First-principles data

DFT-HSE06 predicts that B8P2As2BiSb3 [Pm, #6] has a calculated bandgap energy of 0.96 eV.

DFT-PBEsol gives Mg4La2PtCu [Amm2, #38] a DOS within ~0.4 eV of EF of 0.605 states/eV per atom.

HSE03 predicts that a neutral Sc vacancy (14-fold site) in Sc4Zn3Al [R-3m] (32-atom cell) has a DOS within ~0.4 eV of EF of 0.595 states/eV per atom.

DFT-PBEsol gives TaVN [P3m1, #156] a DOS within ~0.4 eV of EF of 0.498 states/eV per atom.

DFT-PBEsol gives the neutral Pd vacancy (site 4 of 4) in Ca3MgPd8 [Cm, #8] (36-atom cell, from the pure elements) an E_f of 1.79 eV.

BLYP predicts that the (100) WMo2Al8 surface [C2/m, #12] (4.5 Å film) has a work function φ of 3.37 eV.

DFT-r2SCAN gives Pb incorporated on the Ga sublattice in SrIrGaO6 [P312, #149] (1 in 6) a DOS within ~0.4 eV of EF of 0.647 states/eV per atom.

r²SCAN+rVV10 gives the (11-20) W2MoCrN4 surface [P-6m2, #187] (5.6 Å film) a DOS within ~0.2 eV of EF of 0.468 states/eV per atom.